First-principles data

At the PBE0-D3(BJ)//ωB97X-D3(BJ) level, the gas-phase silylation reaction Zr(N(CH3)2)4 + Si2H6 → Zr(N(CH3)2)3(SiH3) + SiH3N(CH3)2 (remark: not checked against measurements) shows a Δ‡H at 298 K (singlet PES, referenced to separated reactants) of 36.0 kJ/mol.
At the r2SCAN+rVV10 level, t-phase ZrO2 (P42/nmc) with 12.5% Al (cation-site basis) and 3.12% compensating O vacancies (O-site basis) (Zr28Al4O62 SQS supercell, one configuration, matched to the polar phase's (111) plane at -2% biaxial strain, own lowest-energy orientation) (remark: the tetragonal cell is distorted, and is tetragonal only on average) shows a volume per cation of 32.88 Å³ and a mean biaxial stress (tension positive) of -2.0 GPa.
At the transition-state theory with Eckart tunneling on CCSD(T)//ωB97X-D3(BJ) level, the vapor-phase ligand metathesis of Ti(CH3)Cl3 with AlH(CH3)2 giving TiHCl3 and Al(CH3)3 (remark: not checked against measurements; overstated, as the saddle lies below the reactants; its basis overbinds saddles with such heavy atoms, so the barrier is probably too low) shows a log10 of the high-pressure-limit rate constant (cm³ molecule⁻¹ s⁻¹) at 100 °C of -15.0, a log10 of the high-pressure-limit rate constant (cm³ molecule⁻¹ s⁻¹) at 200 °C of -15.1, a log10 of the high-pressure-limit rate constant (cm³ molecule⁻¹ s⁻¹) at 300 °C of -15.1 and a log10 of the high-pressure-limit rate constant (cm³ molecule⁻¹ s⁻¹) at 400 °C of -15.2.
According to LAK on r2SCAN geometries, an O atom (bonded to 3 In and 1 Ga; 2.25 Å from the defect) at an O vacancy (charge +2; the missing O was bonded to 1 In and 2 Ga; nearest metals Ga at 1.7 Å, Ga at 2.2 Å, In at 2.3 Å, Zn at 3.1 Å and In at 3.3 Å) in amorphous In-Ga-Zn oxide (In:Ga:Zn = 2:1:1) (remark: such values missed their lab check; a learned potential made the glass; includes a lasting rearrangement of the glass; the sign means little, as η is near 1) has a ¹⁷O quadrupolar coupling constant C_Q of -2.84 MHz.
According to rev-vdW-DF2, the band of the antisymmetric Hf-O stretch of OH bonded to two Hf (one mode per cell) at the reacting site before the step O-H* + O-HfCl3* → (O)2HfCl2* + HCl (earlier: HfCl4 binds at O-H and loses Cl as HCl) on amorphous HfO2 with 6.7 OH per nm² (1.2 nm² cell) (remark: one small patch, and a learned potential made the glass) has a mean bond distance of the stretching bonds of 2.134 angstrom.
At the LAK on r2SCAN geometries level, an O atom (bonded to 1 In and 3 Zn; 3.78 Å from the defect) at an O vacancy holding one H (charge +1; as H on metal; the missing O was bonded to 4 Zn; nearest metals Zn at 1.9 Å, Zn at 1.9 Å, Zn at 1.9 Å, Zn at 2.2 Å and Ga at 3.4 Å) in a-InGaZnO (In:Ga:Zn = 5:1:6) (remark: such values missed their lab check; a learned potential made the glass) shows a ¹⁷O quadrupolar coupling constant C_Q of -2.74 MHz.
According to PBEsol, W migration along the Σ5 (210)[001] symmetric tilt grain boundary in fcc Rh (remark: the same calculation in r2SCAN missed its lab check) has a ΔE_sub of W relative to the most stable W state there of 0.00 eV, a relative energy of the substitutional W–vacancy pair on Rh sites, referenced to the most stable W state there of 1.16 eV and a ΔE_int for W (interstitial or interstitialcy, relative to the most stable W state there) of 1.24 eV.
According to PBEsol ΔSCF on r2SCAN+rVV10 geometries, a C atom (in C2H2; bonded to H and C, and to Ge of the surface) of reacted C2H2 (inserted into a surface Ge-Si bond) on hydrogen-passivated Si0.5Ge0.5(100)-2×1 surface (one H on each dimer atom) (at a coverage of 0.82/nm²) (remark: one random arrangement of the alloy; other products may be lower; less sure, as electrons probably drifted into a level that the hole pulls down) has a C 1s binding energy (referenced to the vacuum level of the adsorbate-free surface, calibrated to one measured line) of 288.57 eV.